First-principles data

Q: What does r2SCANh give for NaRuF6 [R-3, rhombohedral] (-0.5% biaxial strain in the (0001) plane)?
A: The magnetic moment is 0.38 μ_B/atom.

Task: estimate the r²SCAN result for MnNi5 [P-6m2, hexagonal].
Answer: enthalpy of formation 0.05 eV per atom

Q: What does PBEsol+SOC give for NbNi5 [F-43m, cubic] (at 6 GPa)?
A: The D(E) averaged from about 0.2 eV below to about 0.2 eV above EF is 0.769 states/eV per atom.

Task: estimate the PBEsol result for BaSrHf2O6 [R3, rhombohedral] (at 10 GPa).
Answer: min. optical phonon freq. at Γ (imag. as negative) 119.5 cm⁻¹, mean high-frequency relative permittivity 4.185, long-wavelength refractive index n∞ averaged over polarisation directions 2.046 and linear birefringence (e-ray index minus o-ray index) -0.081

Q: What does SevenNet-0 (machine-learned potential) give for Sr2ScO4 [I4/mmm]?
A: The min. optical phonon freq. at Γ (imag. as negative) is 69.79 cm⁻¹.

Task: estimate the PET-OMat-S (machine-learned potential) result for In3Al2P4Sb [Imm2, orthorhombic] (remark: without LO-TO splitting).
Answer: ω_max(Γ) 392 cm⁻¹

Task: estimate the HSE06 result for ZrFeNiSi2 [I-4m2].
Answer: enthalpy of formation -0.56 eV per atom

Q: What does rVV10 give for SnBi2Se2Te2 [R3m, rhombohedral] (-0.8% biaxial strain in the (0001) plane)?
A: The out-of-plane strain normal to (0001) is 0.922 %.